CaTi₂O₅ in No. 5 / DFT (PBEsol) / calculated minimum vertical band gap: 2.792 eV
InTeS in No. 63, at p = 4.5 GPa / MACE-MPA-0 (machine-learned potential) (remark: without LO-TO splitting) / highest-frequency Γ mode without LO–TO splitting: 257 1/cm